First-principles data

compound; space group; theory; result
CsSi(P2O7)F; P2_1; DFT (r2SCAN); bandgap (r2SCAN, SOC not included) 6.19 eV
CoGaCr4S8; F-43m; DFT (r2SCAN); magnetic moment 0.00 μB/atom
Ba(O2)F; Cm; DFT (r2SCAN); "single-crystal elastic constant C11 58.9 GPa; single-crystal elastic constant C12 30.0 GPa; single-crystal elastic constant C13 6.0 GPa; single-crystal elastic constant C22 97.3 GPa; single-crystal elastic constant C23 23.0 GPa; single-crystal elastic constant C33 40.4 GPa"
Mg2MnTa2O8; C2/c; r2SCAN+U; "pressure coefficient of the band gap dE_g/dP -43.3 meV/GPa; theoretical volume deformation potential of the band gap aV 6.26 eV; theoretical derivative of the smallest direct gap with respect to ln V 6.26 eV; d(log moment)/d(log volume) 0.11; B 145 GPa"